Computed values

When the 13 O atoms (those within 4 Å of the defect) at an O vacancy holding one H (charge -1; as H on metal; the missing O was bonded to 3 In and 1 Zn; nearest metals Zn at 1.7 Å, In at 2.0 Å, In at 2.3 Å, In at 2.3 Å and Zn at 3.0 Å) in amorphous InGaZnO4 is calculated with r²SCAN (remark: not checked against measurements; a learned potential made the glass; it may ionize in a larger cell; metals trap two of the electrons, and in HSE06 such forms are almost never as stable as charge +1; without the cell's charged background, about 0.2 eV higher per unit of positive charge), the mean initial-state chemical shift in O 1s binding energy with respect to the same sites in the defect-free host is -0.05 eV.